DFT results

Q: What does ωB97M-V/SMD//B3LYP-D4 give for F⁻ attack on a SiH2(GeH3)-GeH3 cluster representing SiGe with Si–Ge bond rupture in aqueous medium (2 further explicit waters, etchant at 1 mol/L, associative path) (remark: this method missed its lab check; no saddle was found, so a constrained structure stands in for it; a structure keeps a stray imaginary mode)?
A: The ΔEel(TS3, Si–O formation) vs. separated reactants is 7.0 kJ/mol.